formula, space group, system, theory, result
ZnCu2O3, No. 119, -, constrained RPA (on PBEsol's bands without spin), Hubbard parameter U of the frontier d bands in the constrained random-phase approximation 2.5 eV; cRPA U/W ratio of the frontier d bands 1.55; ratio of the intersite electron-transfer energy cost to the hopping-induced orbital broadening 1.47
MnZnNa3O5, No. 1, "double counting: following, kelvin: 600", PBEsol+DMFT at 600 K, relative DMFT spectral weight of the magnetic ions at the poorer gap edge (taken as 0 for no gap or a gap set by a wide band) 44 %
U3Ga2Cs2O13, No. 166, -, r2SCAN+U, mean atomic volume 18 Å3/atom
CdCaBrF3, No. 160, -, DFT (r2SCAN), magnetic moment 0.0 Bohr magnetons per atom
Ba2Mn3As4, Amm2, element: Mn, r2SCAN+U+V (U and V by linear response), highest r2SCAN+U+V on-site magnetic moment 4.41 Bohr magnetons
Na4SnO3, Cc, -, DFT (PBE), ΔHf -1.3 eV per atom
Mn5Zn3O12, No. 1, -, DFT (PBE), mean atomic volume 10 Å3/atom
TcPdBr6, No. 12, -, r2SCAN+rVV10, theoretical density 4.99 g/cc; cohesive energy Ec 2.97 eV per atom